First-principles data

formula	symmetry	system	functional	remark	result
ZB GaAs	-	substitutional tellurium on the arsenic site (Te_As), charge +1, atom: Ga with 3 As at 2.43 Å and 1 Te at 2.68 Å, 2.7 Å from the defect	HSE06 ΔSCF on r²SCAN geometries	such values missed their lab check, which had only other elements; one k-point can split like atoms by about 0.3 eV	Ga 2p XPS chemical shift relative to the defect-free host 0.48 eV
Si3N4 on the polar faces of Al0.25Ga0.75N	-	Ga atom (bonded to 1 H at 1.55 Å and 3 N at 1.98 to 1.99 Å; bonded to the added H; 0.7 Å into the Al0.25Ga0.75N from the interface at the metal face (0001) of Al0.25Ga0.75N) at interstitial H (charge -1; 0.9 Å into the amorphous Si3N4 from the interface at the metal face (0001) of Al0.25Ga0.75N) in a stack	r²SCAN ΔSCF on HSE06 geometries	atoms' shifts narrowly missed their lab check; one small model of the interface; a bond of the stack has broken	ΔEB(Ga 2p) relative to the same atom in the defect-free system -0.69 eV
a-InGaO (In:Ga = 1:5)	-	Ga atom (with a share of the trapped electrons; neighbours O at 1.96, 2.00 and 2.15 Å; nearest metal In at 2.96 Å; 3.25 Å from the defect) at an O vacancy holding one H (charge -1; as H on metal; the missing O was bonded to 3 Ga; nearest metals Ga at 2.0 Å, Ga at 2.2 Å, Ga at 2.2 Å, Ga at 3.4 Å and In at 3.5 Å)	HSE06 ΔSCF on r²SCAN geometries	not checked against measurements; a learned potential made the glass; it may ionize in a larger cell; metals trap two of the electrons, and in HSE06 such forms are almost never as stable as charge +1; without the cell's charged background, about 0.2 eV higher per unit of positive charge	XPS chemical shift ΔEb of the Ga 2p level relative to its mean in the defect-free film -0.96 eV
zinc-blende GaP	F-43m	N on P's site next to S on P's site, charge +1, atom: Ga with 1 N at 2.02 Å, 2 P at 2.37 Å and 1 S at 2.52 Å, 2.0 Å from the defect	PBEsol ΔSCF on r²SCAN geometries	such values missed their lab check, which had only other elements; one k-point can split like atoms by about 0.3 eV	Ga 2p XPS chemical shift relative to the defect-free host 0.85 eV